{"compound": "BeSiO3", "space_group": "Cc", "method": "HSE06", "calculated Eg [eV]": 7.50}
{"compound": "L10 PdZn", "space_group": "P4/mmm", "method": "r²SCAN", "bulk elastic modulus [GPa]": 162}
{"compound": "BiIn3Te4", "space_group": "Pm-3m", "method": "r²SCAN+rVV10", "calculated density [g/cm^3]": 7.12, "decomposition energy (negative if stable) [meV atom⁻¹]": 70, "cohesive energy (E_coh) [eV per atom]": 2.86, "density of states at the Fermi energy [per eV per atom]": 0.65}
{"compound": "Mg3ZnSe4", "space_group": "I-42m", "method": "r²SCAN+rVV10, without spin-orbit coupling, averaged at 300 K, over all directions", "average hole effective mass [mₑ]": 1.12}
{"compound": "Ge2Si (013)", "space_group": "Pmma", "method": "r²SCAN", "surface formation energy [J/m²]": 1.17}
{"compound": "ZnGeO3 (001)", "space_group": "C2/c", "method": "r²SCAN", "ionization potential (IP) [eV]": 6.65}
{"compound": "B2 CoAl", "space_group": "Pm-3m", "method": "r²SCAN", "root-mean-square Fermi speed ⟨v_F²⟩^(1/2) [10⁵ m/s]": 6.75, "Drude plasma frequency for E ∥ a [eV]": 4.28, "ħω_p,b [eV]": 4.28, "c-axis plasma energy ħω_p [eV]": 4.28}
{"compound": "LuAl2Te2S2", "space_group": "R-3m", "method": "HSE06+D3", "magnetic moment [μ_B/atom]": 0.00}
{"compound": "Li2H4TeO6", "space_group": "P1", "method": "r²SCAN+rVV10", "calculated density [g/cm^3]": 3.75, "decomposition energy (negative if stable) [meV atom⁻¹]": 19, "cohesive energy (E_coh) [eV per atom]": 3.89}
{"compound": "BiHf7Si7O27(BO3)(O2)", "space_group": "Pm", "method": "r²SCAN+rVV10", "calculated density [g/cm^3]": 6.86, "decomposition energy (negative if stable) [meV atom⁻¹]": 112, "cohesive energy (E_coh) [eV per atom]": 6.93}
{"compound": "Li2NiZnSb2", "space_group": "Pna2_1", "method": "r²SCAN", "bulk elastic modulus [GPa]": 58}
{"compound": "Ga2Te3", "space_group": "Cc", "method": "r²SCAN", "electronic part of the relative permittivity at the r²SCAN level": 9.94}